DFT results

crystal  symmetry  system  functional  computed band gap E_g [eV]
tetragonal Rb2CdF2Cl2  I4/mmm  pressure: 4.5 GPa  DFT-LDA  3.71
BaMgGe  Pnma  -  HSE06 hybrid DFT  0.37
hexagonal Ta4Mo3  P6/mmm  at the lattice parameters of Ta4Cr3  HSE06 hybrid DFT  0.00
tetragonal ordered Cd0.5Zn0.5O  P-4m2  -  GGA-PBEsol  0.00
trigonal CaAg2S2  P-3m1  at the lattice parameters of SrAg2S2  HSE06 hybrid DFT  1.83
rhombohedral LaScIn2O6  R-3  at the lattice parameters of LaAlIn2O6  GW (G0W0 from r²SCAN)  4.88
orthorhombic Ga3AlP3Sb  Amm2  at the lattice parameters of Ga3AlAs3Sb  HSE06 hybrid DFT  0.93
monoclinic ordered GeS0.5Se1.5  C2  -  HSE06 hybrid DFT  2.75
Sb2Se2Te  R-3m  -3% uniaxial strain along [0001]  r²SCANh  0.53
tetragonal YIrCoSi2  I-4m2  at the lattice parameters of CaIrCoSi2  optB88-vdW  0.00
tetragonal CuGa3As2Te2  P-4m2  -  MS2  0.28
tetragonal TlHBr2  I4/mcm  -  HISS  3.33